Relaxed structures from a DFT study of S on C's site next to Ti on Si's site in SiC (P63mc)

They can include metastable forms and reference structures, such as a clean host or a free molecule. Learned potentials proposed many of the starting structures, and made any amorphous part.

A periodic cell (C199SSi199Ti, charge +2), relaxed in r2SCAN:
400
Lattice="15.3893 0 0 -7.6947 13.3275 0 0 0 20.1545" pbc="T T T"
Si -0.001 0 -0.001
Si 3.075 -0.001 -0.001
Si 6.155 0.001 0.002
Si 9.234 0.001 0.002
Si 12.313 -0.001 -0.001
Si -1.538 2.666 0
Si 1.537 2.666 0
Si 4.617 2.665 0.002
Si 7.694 2.666 0.002
Si 10.771 2.665 0.002
Si -3.077 5.332 0.001
Si -0.001 5.332 0.001
Si 3.076 5.332 0.001
Si 6.156 5.331 0.002
Si 9.232 5.331 0.002
Si -4.617 7.998 0
Si -1.539 7.997 0.001
Si 1.538 7.997 0.001
Si 4.616 7.998 0
Si 7.694 7.999 -0.001
Si -6.157 10.663 -0.001
Si -3.079 10.662 0
Si -0.001 10.661 0.001
Si 3.078 10.662 0
Si 6.156 10.663 -0.001
C -0.001 0 1.887
C 3.076 0 1.886
C 6.155 0.003 1.894
C 9.233 0.003 1.894
C 12.312 0 1.886
C -1.539 2.666 1.887
C 1.538 2.666 1.887
C 4.619 2.665 1.894
C 7.694 2.666 1.894
C 10.77 2.665 1.894
C -3.078 5.332 1.889
C -0.001 5.332 1.889
C 3.077 5.332 1.889
C 6.157 5.33 1.894
C 9.231 5.33 1.894
C -4.617 7.997 1.887
C -1.539 7.997 1.889
C 1.538 7.997 1.889
C 4.616 7.997 1.887
C 7.694 7.998 1.886
C -6.156 10.663 1.887
C -3.078 10.662 1.887
C -0.001 10.662 1.889
C 3.077 10.662 1.887
C 6.155 10.663 1.887
Si -0.001 1.776 2.515
Si 3.074 1.775 2.513
Si 6.158 1.779 2.523
Si 9.23 1.779 2.523
Si 12.314 1.775 2.513
Si -1.539 4.443 2.517
Si 1.537 4.443 2.517
Si 4.614 4.444 2.516
Si 7.694 4.439 2.523
Si 10.775 4.444 2.516
Si -3.078 7.109 2.517
Si -0.001 7.108 2.518
Si 3.077 7.109 2.517
Si 6.155 7.112 2.513
Si 9.233 7.112 2.513
Si -4.618 9.774 2.515
Si -1.54 9.773 2.517
Si 1.539 9.773 2.517
Si 4.617 9.774 2.515
Si 7.694 9.775 2.515
Si -6.158 12.439 2.515
Si -3.082 12.438 2.513
Si -0.001 12.436 2.516
Si 3.081 12.438 2.513
Si 6.156 12.439 2.515
C -0.001 1.776 4.41
C 3.072 1.774 4.407
C 6.159 1.78 4.438
C 9.229 1.78 4.438
C 12.316 1.774 4.407
C -1.539 4.443 4.414
C 1.538 4.443 4.414
C 4.614 4.444 4.413
C 7.694 4.438 4.438
C 10.774 4.444 4.413
C -3.078 7.109 4.414
C -0.001 7.108 4.415
C 3.077 7.109 4.414
C 6.156 7.114 4.407
C 9.232 7.114 4.407
C -4.619 9.775 4.41
C -1.54 9.774 4.414
C 1.539 9.774 4.414
C 4.618 9.775 4.41
C 7.694 9.776 4.412
C -6.158 12.439 4.412
C -3.084 12.437 4.407
C -0.001 12.437 4.413
C 3.083 12.437 4.407
C 6.157 12.439 4.412
Si -0.001 -0.001 5.033
Si -1.535 2.665 5.03
Si 1.534 2.665 5.03
Si 4.601 2.665 5.02
Si 10.787 2.665 5.02
Si -3.074 5.334 5.034
Si -0.001 5.332 5.035
Si 3.073 5.334 5.034
Si 6.148 5.345 5.02
Si 9.24 5.345 5.02
Si -4.616 8.001 5.03
Si -1.539 7.997 5.035
Si 1.538 7.997 5.035
Si 4.615 8.001 5.03
Si 7.694 8.002 5.03
Si -6.157 10.663 5.033
Si -3.081 10.659 5.03
Si -0.001 10.658 5.034
Si 3.08 10.659 5.03
Si 6.156 10.663 5.033
Si -4.622 13.325 5.03
Si -1.547 13.315 5.02
Si 1.546 13.315 5.02
Si 4.621 13.325 5.03
Si 7.694 2.666 5.06
C -1.532 2.663 6.921
C 1.531 2.663 6.921
C 4.586 2.658 6.908
C 10.802 2.658 6.908
C -3.076 5.333 6.928
C -0.001 5.331 6.926
C 3.074 5.333 6.928
C 6.147 5.361 6.908
C 9.242 5.361 6.907
C -4.616 8.005 6.921
C -1.54 7.997 6.926
C 1.538 7.997 6.926
C 4.615 8.005 6.921
C 7.694 8.002 6.923
C -6.158 10.663 6.924
C -3.085 10.658 6.921
C -0.001 10.659 6.928
C 3.084 10.658 6.921
C 6.157 10.663 6.924
C -7.695 13.326 6.924
C -4.622 13.326 6.923
C -1.561 13.306 6.908
C 1.56 13.306 6.908
C 4.62 13.326 6.923
C 7.694 2.666 7.071
Si 7.694 0.76 7.518
Si 4.604 0.882 7.548
Si 10.784 0.882 7.548
Si 6.043 3.619 7.518
Si 9.345 3.619 7.518
Si 7.694 6.234 7.548
Si 1.534 0.887 7.554
Si 13.855 0.887 7.554
Si -0.001 3.555 7.553
Si 3.051 3.557 7.554
Si 12.337 3.557 7.554
Si -1.535 6.222 7.556
Si 1.534 6.222 7.556
Si 4.601 6.241 7.554
Si 10.788 6.241 7.554
Si -3.078 8.885 7.553
Si -0.001 8.881 7.556
Si 3.077 8.885 7.553
Si 6.154 8.89 7.554
Si 9.234 8.89 7.554
Si -4.621 11.548 7.554
Si -1.55 11.527 7.554
Si 1.549 11.527 7.554
Si 4.62 11.548 7.554
Si 7.694 11.551 7.555
Ti 7.694 2.666 9.316
C 7.694 0.697 9.407
C 4.612 0.887 9.448
C 10.776 0.887 9.448
C -0.001 3.557 9.45
C 5.989 3.65 9.407
C 9.399 3.65 9.407
C 7.694 6.224 9.448
C -3.076 8.884 9.45
C 3.075 8.884 9.45
C 1.535 0.888 9.452
C 13.854 0.888 9.452
C 3.042 3.555 9.452
C 12.347 3.555 9.452
C -1.536 6.222 9.453
C 1.535 6.222 9.453
C 4.598 6.251 9.452
C 10.79 6.251 9.452
C -0.001 8.881 9.453
C 6.154 8.889 9.452
C 9.234 8.889 9.452
C -4.62 11.548 9.452
C -1.557 11.52 9.452
C 1.556 11.52 9.452
C 4.619 11.548 9.452
C 7.694 11.551 9.453
Si -1.521 2.663 10.075
Si 1.52 2.663 10.075
Si 4.563 2.663 10.066
Si 10.825 2.663 10.066
Si -3.069 5.337 10.074
Si -0.001 5.333 10.075
Si 3.068 5.337 10.074
Si 6.131 5.379 10.066
Si 9.257 5.379 10.066
Si -4.61 8.014 10.075
Si -1.538 7.996 10.075
Si 1.537 7.996 10.075
Si 4.609 8.014 10.075
Si 7.694 8.01 10.073
Si -3.09 10.648 10.075
Si 3.089 10.648 10.075
Si -0.001 10.652 10.074
Si 6.158 10.664 10.076
Si 9.23 10.664 10.076
Si -4.629 13.321 10.073
Si -1.569 13.284 10.066
Si 1.567 13.284 10.066
Si 4.628 13.321 10.073
Si 7.694 13.324 10.076
S 7.694 2.666 11.783
C -0.001 0 11.967
C -1.526 2.668 11.966
C 1.525 2.668 11.966
C 4.578 2.669 11.963
C 10.81 2.669 11.963
C -3.076 5.333 11.966
C -0.001 5.333 11.965
C 3.075 5.333 11.966
C 6.134 5.363 11.963
C 9.254 5.363 11.963
C -4.609 8.008 11.966
C -1.538 7.996 11.965
C 1.537 7.996 11.965
C 4.608 8.008 11.966
C 7.694 8.003 11.966
C -6.156 10.663 11.967
C -3.084 10.65 11.966
C -0.001 10.66 11.966
C 3.082 10.65 11.966
C 6.155 10.663 11.967
C -4.622 13.325 11.966
C -1.556 13.294 11.963
C 1.555 13.294 11.963
C 4.621 13.325 11.966
Si -0.001 1.774 12.603
Si 3.035 1.772 12.603
Si 12.353 1.772 12.603
Si -1.534 4.445 12.6
Si 1.533 4.445 12.6
Si 4.6 4.452 12.61
Si 10.788 4.452 12.61
Si -3.074 7.112 12.6
Si -0.001 7.108 12.599
Si 3.073 7.112 12.6
Si 6.139 7.148 12.603
Si 9.249 7.148 12.603
Si -4.62 9.775 12.603
Si -1.541 9.768 12.6
Si 1.539 9.768 12.6
Si 4.619 9.775 12.603
Si 7.694 9.782 12.6
Si -6.163 12.436 12.6
Si -3.104 12.406 12.603
Si -0.001 12.421 12.61
Si 3.103 12.406 12.603
Si 6.162 12.436 12.6
Si 5.954 1.661 12.658
Si 9.434 1.661 12.658
Si 7.694 4.675 12.658
C -0.001 1.776 14.496
C 3.072 1.777 14.495
C 6.142 1.77 14.498
C 9.246 1.77 14.498
C 12.316 1.777 14.495
C -1.539 4.443 14.494
C 1.538 4.443 14.494
C 4.615 4.444 14.498
C 10.773 4.444 14.498
C 7.694 4.458 14.498
C -3.078 7.109 14.494
C -0.001 7.108 14.493
C 3.077 7.109 14.494
C 6.153 7.114 14.495
C 9.235 7.114 14.495
C -4.618 9.774 14.496
C -1.54 9.773 14.494
C 1.539 9.773 14.494
C 4.617 9.774 14.496
C 7.694 9.775 14.494
C -6.157 12.439 14.494
C -3.082 12.435 14.495
C -0.001 12.438 14.498
C 3.081 12.435 14.495
C 6.156 12.439 14.494
Si -0.001 0 15.121
Si -1.534 2.668 15.124
Si 1.532 2.668 15.124
Si 4.597 2.673 15.134
Si 7.694 2.666 15.106
Si 10.792 2.673 15.134
Si -3.071 5.336 15.123
Si -0.001 5.333 15.12
Si 3.07 5.336 15.123
Si 6.139 5.345 15.134
Si 9.249 5.345 15.134
Si -4.612 8.001 15.124
Si -1.538 7.996 15.12
Si 1.537 7.996 15.12
Si 4.611 8.001 15.124
Si 7.694 8.004 15.123
Si -6.157 10.663 15.121
Si -3.079 10.656 15.124
Si -0.001 10.654 15.123
Si 3.078 10.656 15.124
Si 6.156 10.663 15.121
Si -4.623 13.325 15.123
Si -1.543 13.307 15.134
Si 1.542 13.307 15.134
Si 4.622 13.325 15.123
C -0.001 0 17.006
C 3.077 0 17.007
C 6.154 -0.001 17.01
C 9.234 -0.001 17.01
C 12.311 0 17.007
C -1.539 2.666 17.008
C 1.538 2.666 17.008
C 4.615 2.666 17.01
C 7.694 2.666 16.989
C 10.773 2.666 17.01
C -3.078 5.332 17.008
C -0.001 5.332 17.006
C 3.077 5.332 17.008
C 6.155 5.333 17.01
C 9.233 5.333 17.01
C -4.617 7.997 17.008
C -1.539 7.997 17.006
C 1.538 7.997 17.006
C 4.616 7.997 17.008
C 7.694 7.998 17.007
C -6.156 10.663 17.006
C -3.078 10.662 17.008
C -0.001 10.662 17.008
C 3.077 10.662 17.008
C 6.155 10.663 17.006
Si 1.537 0.889 17.639
Si 4.613 0.887 17.642
Si 7.694 0.888 17.638
Si 10.776 0.887 17.642
Si 13.852 0.889 17.639
Si -0.001 3.556 17.64
Si 3.074 3.556 17.643
Si 6.154 3.555 17.638
Si 9.234 3.555 17.638
Si 12.315 3.556 17.643
Si -1.538 6.221 17.639
Si 1.537 6.221 17.639
Si 4.613 6.222 17.643
Si 7.694 6.224 17.642
Si 10.775 6.222 17.643
Si -3.077 8.885 17.64
Si -0.001 8.884 17.639
Si 3.076 8.885 17.64
Si 6.154 8.887 17.639
Si 9.234 8.887 17.639
Si -4.618 11.55 17.639
Si -1.54 11.547 17.643
Si 1.539 11.547 17.643
Si 4.617 11.55 17.639
Si 7.694 11.551 17.638
C 1.538 0.889 19.531
C 4.616 0.889 19.533
C 7.694 0.891 19.531
C 10.772 0.889 19.533
C 13.85 0.889 19.531
C -0.001 3.555 19.532
C 3.078 3.554 19.534
C 6.157 3.553 19.531
C 9.231 3.553 19.531
C 12.31 3.554 19.534
C -1.539 6.22 19.532
C 1.538 6.22 19.532
C 4.617 6.219 19.534
C 7.694 6.22 19.533
C 10.771 6.219 19.534
C -3.078 8.885 19.532
C -0.001 8.885 19.532
C 3.077 8.885 19.532
C 6.155 8.886 19.531
C 9.233 8.886 19.531
C -4.617 11.551 19.531
C -1.539 11.552 19.534
C 1.538 11.552 19.534
C 4.616 11.551 19.531
C 7.694 11.551 19.531

A periodic cell (C199SSi199Ti, charge +1, net moment 1 μB), relaxed in r2SCAN:
400
Lattice="15.3893 0 0 -7.6947 13.3275 0 0 0 20.1545" pbc="T T T"
Si 0 0 -0.001
Si 3.076 -0.001 -0.001
Si 6.155 0.002 0.003
Si 9.234 0.002 0.003
Si 12.313 -0.001 -0.001
Si -1.538 2.666 0
Si 1.537 2.666 0
Si 4.617 2.665 0.003
Si 7.694 2.666 0.003
Si 10.772 2.665 0.003
Si -3.077 5.332 0.002
Si 0 5.332 0.002
Si 3.076 5.332 0.002
Si 6.156 5.331 0.003
Si 9.232 5.331 0.003
Si -4.616 7.998 0.001
Si -1.539 7.997 0.002
Si 1.538 7.997 0.002
Si 4.616 7.998 0.001
Si 7.694 7.999 0
Si -6.156 10.662 0
Si -3.079 10.662 0
Si 0 10.662 0.002
Si 3.078 10.662 0
Si 6.156 10.662 0
C 0 0 1.886
C 3.076 -0.001 1.884
C 6.156 0.003 1.892
C 9.233 0.003 1.892
C 12.313 -0.001 1.884
C -1.538 2.666 1.886
C 1.538 2.666 1.886
C 4.618 2.665 1.892
C 7.694 2.666 1.892
C 10.77 2.665 1.892
C -3.077 5.332 1.889
C 0 5.331 1.889
C 3.077 5.332 1.889
C 6.157 5.33 1.892
C 9.232 5.33 1.892
C -4.616 7.997 1.887
C -1.539 7.997 1.889
C 1.538 7.997 1.889
C 4.616 7.997 1.887
C 7.694 7.998 1.885
C -6.156 10.662 1.886
C -3.078 10.661 1.886
C 0 10.662 1.888
C 3.077 10.661 1.886
C 6.156 10.662 1.886
Si 0 1.776 2.516
Si 3.075 1.775 2.513
Si 6.159 1.78 2.526
Si 9.23 1.78 2.526
Si 12.314 1.775 2.513
Si -1.539 4.443 2.519
Si 1.538 4.443 2.519
Si 4.614 4.444 2.518
Si 7.694 4.438 2.526
Si 10.774 4.444 2.518
Si -3.078 7.109 2.519
Si 0 7.108 2.52
Si 3.077 7.109 2.519
Si 6.156 7.111 2.514
Si 9.233 7.111 2.515
Si -4.618 9.774 2.516
Si -1.539 9.773 2.519
Si 1.539 9.773 2.519
Si 4.617 9.774 2.516
Si 7.694 9.774 2.517
Si -6.157 12.438 2.516
Si -3.081 12.438 2.514
Si 0 12.437 2.518
Si 3.08 12.438 2.514
Si 6.156 12.438 2.516
C 0 1.775 4.41
C 3.072 1.773 4.404
C 6.159 1.78 4.432
C 9.229 1.78 4.432
C 12.317 1.773 4.404
C -1.539 4.442 4.414
C 1.538 4.442 4.414
C 4.614 4.444 4.411
C 7.694 4.437 4.431
C 10.774 4.443 4.411
C -3.078 7.108 4.414
C 0 7.108 4.415
C 3.077 7.108 4.414
C 6.156 7.113 4.406
C 9.233 7.113 4.406
C -4.618 9.774 4.41
C -1.54 9.774 4.414
C 1.539 9.774 4.414
C 4.618 9.774 4.41
C 7.694 9.774 4.411
C -6.158 12.437 4.411
C -3.084 12.436 4.405
C 0 12.438 4.411
C 3.083 12.436 4.405
C 6.157 12.437 4.411
Si -1.536 2.663 5.032
Si 1.536 2.663 5.032
Si 4.604 2.663 5.022
Si 10.785 2.663 5.022
Si -3.076 5.332 5.036
Si 0 5.331 5.036
Si 3.076 5.332 5.036
Si 6.151 5.341 5.024
Si 9.237 5.341 5.024
Si -4.617 7.999 5.033
Si -1.539 7.997 5.037
Si 1.538 7.997 5.037
Si 4.616 7.999 5.032
Si 7.694 7.999 5.032
Si -6.157 10.662 5.034
Si -3.081 10.661 5.032
Si 0 10.661 5.036
Si 3.08 10.661 5.032
Si 6.156 10.662 5.034
Si -7.695 13.326 5.034
Si -4.621 13.325 5.031
Si -1.547 13.319 5.026
Si 1.546 13.319 5.025
Si 4.62 13.325 5.031
Si 7.695 2.665 5.079
C -1.532 2.662 6.921
C 1.532 2.662 6.921
C 4.587 2.658 6.901
C 10.802 2.658 6.901
C -3.076 5.332 6.928
C 0 5.331 6.926
C 3.075 5.332 6.928
C 6.148 5.356 6.906
C 9.241 5.356 6.906
C -4.616 8.003 6.922
C -1.539 7.997 6.926
C 1.539 7.997 6.926
C 4.615 8.003 6.922
C 7.694 7.998 6.924
C -3.084 10.658 6.921
C 0 10.661 6.928
C 3.083 10.658 6.921
C 6.157 10.662 6.924
C 9.232 10.662 6.924
C -4.622 13.325 6.922
C -1.56 13.308 6.903
C 1.56 13.308 6.902
C 4.621 13.325 6.922
C 7.694 13.325 6.924
C 7.695 2.657 7.039
Si 7.695 0.783 7.541
Si 4.611 0.884 7.546
Si 10.778 0.884 7.545
Si 6.063 3.604 7.527
Si 9.326 3.604 7.529
Si 7.694 6.223 7.548
Si 1.535 0.887 7.553
Si 13.853 0.887 7.553
Si 0 3.553 7.553
Si 3.058 3.553 7.554
Si 12.331 3.553 7.554
Si -1.537 6.221 7.556
Si 1.536 6.221 7.556
Si 4.606 6.235 7.556
Si 10.782 6.235 7.556
Si -3.079 8.886 7.553
Si 0 8.884 7.556
Si 3.078 8.886 7.553
Si 6.155 8.887 7.553
Si 9.233 8.887 7.553
Si -4.62 11.548 7.553
Si -1.548 11.537 7.555
Si 1.548 11.537 7.555
Si 4.619 11.548 7.553
Si 7.694 11.55 7.554
C 7.695 0.665 9.377
C 4.614 0.885 9.448
C 10.775 0.885 9.447
Ti 7.691 2.724 9.428
C 0 3.556 9.45
C 5.939 3.667 9.388
C 9.449 3.666 9.387
C 7.695 6.217 9.448
C -3.076 8.884 9.45
C 3.076 8.885 9.45
C 1.535 0.886 9.452
C 13.854 0.886 9.452
C 3.031 3.552 9.453
C 12.357 3.552 9.453
C -1.535 6.222 9.453
C 1.535 6.222 9.453
C 4.596 6.257 9.453
C 10.793 6.257 9.453
C 0 8.881 9.453
C 6.155 8.887 9.452
C 9.233 8.887 9.452
C -4.621 11.547 9.452
C -1.561 11.515 9.452
C 1.56 11.515 9.452
C 4.62 11.547 9.452
C 7.694 11.549 9.452
Si -1.519 2.663 10.073
Si 1.518 2.663 10.073
Si 4.563 2.666 10.061
Si 10.825 2.667 10.06
Si -3.07 5.334 10.07
Si 0 5.332 10.073
Si 3.07 5.335 10.071
Si 6.126 5.365 10.061
Si 9.263 5.363 10.061
Si -4.608 8.013 10.073
Si -1.538 7.997 10.073
Si 1.538 7.997 10.073
Si 4.608 8.014 10.073
Si 7.694 8.001 10.071
Si -3.087 10.648 10.072
Si 3.087 10.648 10.072
Si 0 10.656 10.069
Si 6.158 10.662 10.074
Si 9.23 10.662 10.074
Si -4.623 13.323 10.07
Si -1.545 13.29 10.055
Si 1.545 13.29 10.055
Si 4.622 13.323 10.07
Si 7.694 13.323 10.074
S 7.693 2.68 11.811
C 0 -0.001 11.967
C -1.525 2.666 11.967
C 1.524 2.666 11.967
C 4.576 2.667 11.966
C 10.812 2.667 11.966
C -3.076 5.332 11.965
C 0 5.332 11.965
C 3.075 5.332 11.965
C 6.133 5.363 11.965
C 9.256 5.363 11.965
C -4.608 8.008 11.966
C -1.538 7.996 11.965
C 1.537 7.996 11.965
C 4.608 8.009 11.966
C 7.694 8.001 11.967
C -6.156 10.662 11.966
C -3.084 10.65 11.966
C 0 10.661 11.965
C 3.083 10.65 11.966
C 6.156 10.662 11.966
C -4.622 13.324 11.966
C -1.556 13.295 11.963
C 1.555 13.295 11.963
C 4.622 13.324 11.966
Si 0 1.774 12.602
Si 3.037 1.772 12.602
Si 12.351 1.772 12.602
Si -1.534 4.444 12.598
Si 1.534 4.444 12.598
Si 4.602 4.45 12.609
Si 10.786 4.45 12.609
Si -3.074 7.111 12.597
Si 0 7.108 12.596
Si 3.073 7.112 12.597
Si 6.138 7.145 12.601
Si 9.25 7.145 12.6
Si -4.619 9.776 12.601
Si -1.54 9.77 12.597
Si 1.539 9.77 12.597
Si 4.618 9.776 12.601
Si 7.694 9.78 12.598
Si -6.162 12.435 12.598
Si -3.101 12.408 12.599
Si 0 12.426 12.606
Si 3.1 12.408 12.599
Si 6.161 12.435 12.598
Si 5.956 1.661 12.658
Si 9.433 1.661 12.657
Si 7.694 4.676 12.665
C 0 1.776 14.496
C 3.071 1.776 14.496
C 6.14 1.771 14.501
C 9.248 1.771 14.501
C 12.318 1.776 14.496
C -1.539 4.443 14.494
C 1.538 4.443 14.494
C 4.615 4.444 14.5
C 10.773 4.444 14.5
C 7.694 4.466 14.508
C -3.078 7.109 14.493
C 0 7.109 14.492
C 3.077 7.109 14.493
C 6.153 7.115 14.495
C 9.236 7.115 14.495
C -4.618 9.775 14.496
C -1.54 9.774 14.493
C 1.539 9.774 14.493
C 4.617 9.775 14.496
C 7.694 9.776 14.493
C -6.157 12.439 14.493
C -3.082 12.436 14.495
C 0 12.439 14.498
C 3.081 12.436 14.495
C 6.157 12.439 14.493
Si 0 -0.001 15.12
Si -1.534 2.668 15.122
Si 1.533 2.668 15.123
Si 4.597 2.673 15.134
Si 7.694 2.669 15.106
Si 10.792 2.673 15.134
Si -3.071 5.336 15.121
Si 0 5.333 15.118
Si 3.071 5.336 15.121
Si 6.14 5.347 15.136
Si 9.249 5.347 15.136
Si -4.612 8.001 15.122
Si -1.538 7.997 15.118
Si 1.537 7.997 15.118
Si 4.612 8.001 15.122
Si 7.694 8.004 15.122
Si -6.157 10.663 15.12
Si -3.079 10.658 15.122
Si 0 10.656 15.121
Si 3.078 10.658 15.122
Si 6.156 10.663 15.12
Si -4.623 13.325 15.122
Si -1.543 13.309 15.133
Si 1.542 13.309 15.133
Si 4.622 13.325 15.122
C 0 0 17.006
C 3.077 0 17.007
C 6.154 0 17.01
C 9.234 0 17.01
C 12.312 0 17.007
C -1.539 2.667 17.008
C 1.538 2.667 17.008
C 4.614 2.666 17.011
C 7.694 2.667 16.991
C 10.774 2.666 17.011
C -3.077 5.332 17.008
C 0 5.332 17.006
C 3.077 5.332 17.008
C 6.154 5.334 17.013
C 9.235 5.334 17.013
C -4.616 7.997 17.008
C -1.539 7.997 17.006
C 1.538 7.997 17.006
C 4.615 7.997 17.008
C 7.694 7.998 17.007
C -6.156 10.663 17.006
C -3.078 10.662 17.007
C 0 10.662 17.007
C 3.077 10.662 17.007
C 6.156 10.663 17.006
Si 1.537 0.889 17.638
Si 4.613 0.887 17.642
Si 7.694 0.888 17.638
Si 10.776 0.887 17.642
Si 13.852 0.889 17.638
Si 0 3.556 17.639
Si 3.073 3.557 17.643
Si 6.154 3.556 17.639
Si 9.235 3.556 17.638
Si 12.315 3.557 17.643
Si -1.538 6.221 17.639
Si 1.537 6.221 17.639
Si 4.612 6.223 17.643
Si 7.694 6.224 17.643
Si 10.776 6.223 17.643
Si -3.077 8.885 17.639
Si 0 8.884 17.639
Si 3.076 8.885 17.639
Si 6.154 8.887 17.639
Si 9.234 8.887 17.639
Si -4.618 11.55 17.638
Si -1.539 11.547 17.642
Si 1.539 11.547 17.642
Si 4.617 11.55 17.638
Si 7.694 11.551 17.638
C 1.538 0.889 19.53
C 4.616 0.889 19.533
C 7.694 0.891 19.53
C 10.772 0.889 19.532
C 13.85 0.889 19.53
C 0 3.555 19.531
C 3.078 3.555 19.534
C 6.157 3.553 19.531
C 9.232 3.553 19.531
C 12.311 3.555 19.534
C -1.539 6.22 19.532
C 1.538 6.22 19.532
C 4.616 6.22 19.535
C 7.694 6.22 19.533
C 10.772 6.22 19.535
C -3.077 8.885 19.531
C 0 8.885 19.532
C 3.077 8.885 19.531
C 6.155 8.885 19.531
C 9.234 8.885 19.531
C -4.617 11.55 19.53
C -1.539 11.552 19.534
C 1.538 11.552 19.534
C 4.616 11.55 19.53
C 7.694 11.551 19.53
